Computed values

[PBE] PbGe9 (space group #44): formation energy = 0.07 eV atom⁻¹
[rigid-ion Morse (force field)] ordered Zr0.5Ti0.5O2 (space group #119), under uniaxial strain of +1.2% in the [110] direction: strain-induced change in total energy = 1.111 meV atom⁻¹, uniaxial stress (tension positive) = 2.313 GPa
[LDA] GaAlAsBi (space group I212121), -2% biaxial strain in the (001) plane: calculated bandgap = 0.00 eV
[r2SCAN] W6PtPd (space group #123): electronic density of states near the Fermi level (within about 0.2 eV) = 0.713 states/eV per atom
[PBE] Ti2V2Si3Ni (space group #6): formation energy = -0.52 eV atom⁻¹
[PBE] Ni2PI (space group #8), biaxially strained by +3.6% in the (001) plane: electronic density of states near the Fermi level (within about 0.2 eV) = 0.700 states/eV per atom, strain-induced change in total energy = 24.06 meV atom⁻¹, mean in-plane stress σ_∥ (positive = tensile) = 5.601 GPa
[PBE] ordered W0.25Mo0.75Te2 (space group #6) (remark: doubtful: it includes the strain energy of another functional's geometry): formation energy = -0.20 eV atom⁻¹
[PBEsol] MgCd2Te3 (space group #156), biaxially strained by +2% in the (0001) plane: lattice constant a = 4.675 Å, lattice constant c = 11.00 Å, theoretical density = 5.037 g/cm^3, ⟨d_NN⟩ = 2.810 Å, distance from tellurium to the closest atom in its first coordination shell = 2.791 Å, d_max from Te to its first coordination shell = 2.839 Å
[r2SCAN] La4LuSc3O12 (space group #2), [010]–[100] shear strain: +3%: CBM effective mass = 1.45 m0
[WC] Li2PbWO6 (space group #83), same cell size and shape as Li2GeWO6: calculated min. direct gap = 1.048 eV
[PBE+U] CrMoO6 (space group #99): volume = 14.9 Å³ per atom
[PBEsol] PtPdSi2 (space group #31), [001]–[100] shear strain: +1.12%: electronic density of states near the Fermi level (within about 0.2 eV) = 0.230 states/eV per atom, strain-induced change in total energy = 0.530 meV atom⁻¹, τ_shear = 1.019 GPa
[PBEsol] Zr2Fe4SnC (space group #123) (remark: doubtful): formation energy = 0.39 eV atom⁻¹
[r2SCAN] Al4As3P (space group P-43m): CBM effective mass = 0.30 m0
[PBE0] perovskite-type RbNbO3 (space group Amm2): calculated min. direct gap = 5.102 eV
[HSE06@PBE] perovskite potassium magnesium fluoride (space group #221): calculated bandgap = 9.57 eV